Computed values

formula, symmetry, functional, enthalpy of formation [eV/atom]
Ni7Pt4Fe5, Pmmm, HSE06, -0.4
BiGaPt2Hf2, I-42d, HSE06, -1.0